A neutral germanium antisite on the silicon site (site 1 of 2) in Sn₃Ge₃Si (Cm, monoclinic) (42-atom simulation cell) was studied in HISS, where its calculated E_LUMO − E_HOMO equals 0.019 eV.